NbC (space group Fm-3m), on the lattice of VC by SevenNet-0 (machine-learned potential) -> polycrystalline shear modulus in the Voigt-Reuss-Hill approximation 206.3 GPa, modulus of elasticity (Hill average) 556.6 GPa, elastic stiffness c11 1446 GPa, elastic stiffness c12 199.3 GPa, elastic stiffness c44 76.29 GPa, Poisson's ratio (Voigt–Reuss–Hill average) 0.349; vs measured: unstrained NbC (cubic, Fm-3m): shear modulus 200 GPa (293 K), Young's modulus 500 GPa (300 to 700 K), Poisson's ratio 0.22 (293 K)
Al3Ta2C4 (space group P6_3/mmc, no. 194) by PET-OMAD-S (machine-learned potential) -> polycrystalline shear modulus in the Voigt-Reuss-Hill approximation 145.7 GPa, modulus of elasticity (Hill average) 356.1 GPa, elastic stiffness c11 410.6 GPa, elastic stiffness c12 151.0 GPa, elastic stiffness c13 114.0 GPa, elastic stiffness c33 356.1 GPa
AlCoFe2 (space group P4/mmm, no. 123) by PET-OMat-S (machine-learned potential) -> polycrystalline shear modulus in the Voigt-Reuss-Hill approximation 38.97 GPa, modulus of elasticity (Hill average) 107.9 GPa, elastic stiffness c11 165.9 GPa, elastic stiffness c12 165.2 GPa, elastic stiffness c13 121.9 GPa, elastic stiffness c33 245.2 GPa
Co3PdSi8 (space group Cmmm) by SevenNet-l3i5 (machine-learned potential) -> polycrystalline shear modulus in the Voigt-Reuss-Hill approximation 29.99 GPa, modulus of elasticity (Hill average) 84.36 GPa